Crystal  Space group  Case  Theory  Remark  Result
Zr6Ga2FeN3  C2/m  -  r2SCAN  without LO-TO splitting  highest optical phonon frequency at Γ 512 1/cm
LaY<sub>2</sub>AlN  P4/mmm, tetragonal  -  HSE06  -  computed E<sub>gap</sub> 0.00 eV
L21 TiCo<sub>2</sub>Al  -  ε<sub>biax</sub> = +1.2% in the (001) plane  r2SCAN  without LO-TO splitting  highest optical phonon frequency at Γ 355 1/cm
ordered Ge<sub>0.125</sub>Si<sub>0.875</sub>  Cm, monoclinic  ε<sub>biax</sub> = -1.6% in the (001) plane  LC-ωPBE  -  computed direct band gap 5.857 eV; E<sub>strained</sub> − E<sub>unstrained</sub> 7.418 meV atom⁻¹; average in-plane stress (tensile positive) -3.811 GPa
BaEu<sub>5</sub>Ca<sub>2</sub>Mg<sub>4</sub>  I4/mmm, tetragonal  -  MACE-MPA-0 (machine-learned potential)  -  G<sub>VRH</sub> 10.76 GPa; polycrystalline Young's modulus (Hill) 26.68 GPa; highest Γ-point phonon frequency of the simulation cell 162.7 1/cm; ν<sub>H</sub> 0.240; aggregate compressional wave velocity V<sub>P</sub> 2.812 km s⁻¹; transverse acoustic velocity v<sub>T</sub> in polycrystalline form 1.644 km s⁻¹
Cd<sub>5</sub>HgSe<sub>4</sub>Te<sub>2</sub>  P3m1, trigonal  -  LDA  -  atomic volume 29.6 Å^3/atom
RbCuSe  P-6m2, hexagonal  -  MS2  -  computed E<sub>gap</sub> 0.31 eV
ordered In<sub>0.25</sub>Ga<sub>0.75</sub>Se<sub>0.875</sub>S<sub>0.125</sub>  P3m1, trigonal  ε<sub>biax</sub> = +1% in the (0001) plane  LDA  -  computed direct band gap 0.330 eV
Sr<sub>2</sub>MgSe<sub>3</sub>  P-3m1, trigonal  -  DD-r2SCANH  -  computed E<sub>gap</sub> 3.73 eV
Ca<sub>2</sub>YS<sub>3</sub>  P-3m1, trigonal  -  HSE06  -  atomic volume 22.1 Å^3/atom
NiPtCuAl  Pmmm, orthorhombic  keeping the AgPtCuAl lattice  PBEsol  without LO-TO splitting  highest optical phonon frequency at Γ 227 1/cm
RuRhPt<sub>2</sub>  P4/mmm, tetragonal  -  HSE06  doubtful: it includes the strain energy of another functional's geometry  E<sub>f</sub> 0.06 eV/atom
La2Ba2S3OCl2  Pm  -  r2SCAN  -  softest optical mode frequency at q = 0 (negative if unstable) -92.40 1/cm; ε<sub>∞</sub> (isotropic average) 3.715; polarization-averaged long-wavelength refractive index 1.927
Li<sub>2</sub>RhO<sub>2</sub>F  P-3m1, trigonal  -  HSE06  -  computed E<sub>gap</sub> 3.71 eV
TiPt<sub>2</sub>S<sub>2</sub>Se<sub>4</sub>  P3m1, trigonal  -1.5% equibiaxial strain in (0001), other strain components zero  r2SCAN+D3(BJ)-ATM  -  E<sub>strained</sub> − E<sub>unstrained</sub> 6.010 meV atom⁻¹; average in-plane stress (tensile positive) -3.135 GPa
B2 FeV  -  ε<sub>biax</sub> = -2% in the (001) plane  PBEsol  -  softest optical mode frequency at q = 0 (negative if unstable) 209.9 1/cm